Computed values

With optB88-vdW//rev-vdW-DF2, we obtain for the reaction Rh(EtCp)(chd)* → Rh(cyclo[C(CHCH3)CHCHCHCH])(chd)* + H* on Rh(111) precovered with 7.6 O per nm² (1.57 nm² cell, chd: 1,3-cyclohexadiene) (remark: the same calculation in rev-vdW-DF2 missed its lab check on clean surfaces' barriers; the layer has a lower arrangement that the search missed; the barrier may be too high, as the path starts above the reactants' lowest state; counts from the reactant's rearranged layer; the top may be too high, as its layer is in a higher form than the reactant's; the search may have missed a lower arrangement of the layer; any barrier to entering the layer is left out) an energy of the transition state relative to the gas-phase reactant of -0.53 eV. Calculations on the reaction Ru(dmbd)(CO)3* → Ru(CO)3* + dmbd* on Ru(10-15) precovered with 1.2 dmbd per nm² (1.69 nm² cell, dmbd: 2,3-dimethylbutadiene) with rev-vdW-DF2 (remark: this method missed its lab check on clean surfaces' barriers) yield an energy of the transition state relative to the gas-phase reactant of -3.88 eV. Calculations on HCHO* dissociation to HCO* + H* on C6H6/Mo(110) with 1.7 C6H6 species/nm² (1.75 nm² cell) with rev-vdW-DF2 (remark: this method missed its lab check on clean surfaces' barriers; any barrier to entering the layer is left out) yield an energy of the transition state relative to the gas-phase reactant of -2.01 eV. With RPBE//rev-vdW-DF2, we obtain for the reaction IrCp(CO)2* → IrCp(CO)* + CO* on Ir(211) precovered with 7.7 O per nm² (1.82 nm² cell) an energy of the transition state relative to the gas-phase reactant of 0.97 eV and an energy of the transition state less that on the clean surface, both relative to the gas of 3.58 eV. With rev-vdW-DF2, we obtain for the reaction Ni(dmap)2* → Ni(dmap)* + dmap* on Al/Ni-terminated NiAl(110) precovered with 1.8 dmap per nm² (1.64 nm² cell, dmap: 1-dimethylamino-2-propoxide) (remark: this method missed its lab check on clean surfaces' barriers; the layer rearranges into a higher form than its reference, and a lower one may exist; the search may have missed a lower arrangement of the layer; any barrier to entering the layer is left out; DFT didn't follow the whole path) an energy of the transition state relative to the gas-phase reactant of 0.26 eV.